[HSE06 ΔSCF on r2SCAN+rVV10 geometries] bare Ge(100) slab with p(2×2) dimer buckling, surface Ge atom (bonded to 3 Ge, and to Ti of the adsorbate; 0.4 Å below the adsorbate-free surface's top heavy atom) beside the adsorbed product of the step TiCl4 → TiCl3* + Cl*, surface concentration Γ = 0.78 nm⁻² (remark: its lab check passed, but had no case like this; a 3p hole stands in for the 3d one; the product may have lower forms): E_B(Ge 3d5/2) (adsorbate-free surface E_vac = 0, calibrated to one experimental line) = 33.72 eV, Ge 3d5/2 binding energy shift relative to the substrate peak = -0.11 eV